Calculated properties

Q: What does optB86b-vdW on r2SCAN geometries give for dissolved Co in Mo3Si in Pm-3n (rich limits set by the pure elements or spontaneous vacancies, ignoring other compounds) (remark: the same calculation in r2SCAN missed its lab check; this route is in doubt)?
A: The equilibrium activation energy Q for diffusion via Mo vacancies in the Mo-rich limit, measured from its lowest-energy site is 4.76 eV and the equilibrium activation energy for diffusion by the Mo vacancy mechanism, relative to its most stable site (Si-rich limit) is 3.47 eV.